PBEsol run on trigonal ordered Si0.5Ge0.25Sn0.25 in P3m1, (11-20) facet, 8.1 Å film with H-terminated surfaces finished: nucleus-to-nucleus film thickness excluding hydrogen atoms = 6.421 Å, shortest distance between non-H atoms = 2.356 Å